Computed values

CaAuAl (P4/nmm) by r²SCAN → interband ε2 at 0.5 eV 32, interband ε2 at 0.75 eV 12, interband ε2 at 1 eV 10, interband ε2 at 1.25 eV 14, interband ε2 at 1.5 eV 15, interband ε2 at 2 eV 16
Ni2IrAu (P4/mmm) by r²SCAN → interband ε2 at 3 eV 13, interband ε2 at 5 eV 5.3
MgZr2Pt (P4mm) by r²SCAN → interband ε2 at 3 eV 11, interband ε2 at 5 eV 8.4
ScNb2Al (P4/mmm) by r²SCAN → interband ε2 at 0.5 eV 101, interband ε2 at 0.75 eV 73, interband ε2 at 1 eV 46, interband ε2 at 1.25 eV 38, interband ε2 at 1.5 eV 29, interband ε2 at 2 eV 23
MgCu3P2 (C2/m) by r²SCAN → interband ε2 at 0.5 eV 20, interband ε2 at 0.75 eV 12, interband ε2 at 1 eV 12, interband ε2 at 1.25 eV 12, interband ε2 at 1.5 eV 12, interband ε2 at 2 eV 14
ordered Hf0.5Zr0.5TaSi (I4mm) by r²SCAN → interband ε2 at 3 eV 14, interband ε2 at 5 eV 11
LaNi4ZnGa2 (R-3m) by r²SCAN → interband ε2 at 0.5 eV 89, interband ε2 at 0.75 eV 52, interband ε2 at 1 eV 41, interband ε2 at 1.25 eV 32, interband ε2 at 1.5 eV 21, interband ε2 at 2 eV 16
Y4MgAg2Zn (R-3m) by r²SCAN → interband ε2 at 3 eV 10, interband ε2 at 5 eV 4.8